Simulation summary

formula  symmetry  case  method  remark  result
RuB  P-6m2  Ni substituting for Ru, 1 in 18  HSE06  doubtful: it includes the strain energy of another functional's geometry  ΔE_sub 1.64 eV
Ga3LaZn  P21/m, #11  (001) facet, thickness t = 5.7 Å  HSE06  -  computed energy band gap 0.00 eV